Calculated properties

the gas-phase reaction HfI4 + Si(OH)2(OSiH3)2 → Hf(OSi(OH)(OSiH3)2)I3 + HI, second reactant: a molecular model of a geminal silanol; surface modeled: silica; ωB97X-D3(BJ); H-I distance (new bond in the second product) 1.61 Å; H-I Mayer bond order (new bond in the second product) 0.99